Simulation summary

Crystal & Space group & Functional & Remark & Highest zone-center phonon frequency [cm⁻¹] \\
\hline
ZrGaTl2 & I4/mmm & optB88-vdW & without LO-TO splitting & 142 \\